According to PBEsol, the (100) surface of Sc<sub>5</sub>Co in #12 (film thickness 10.1 Å) has a vacuum work function of 3.20 eV.
At the HSE06 level, the (110) surface of Mn4FeAl5 in P4/mmm (7.9 Å film) (remark: doubtful) shows a vacuum work function of 4.63 eV.
According to PBEsol, the (101) surface of Zr<sub>4</sub>GeSi in #124 (film thickness 6.2 Å) has a vacuum work function of 3.37 eV.
According to r²SCAN, the (10-10) surface of Sc8Te in P-62m (7.2 Å film) has a vacuum work function of 3.40 eV.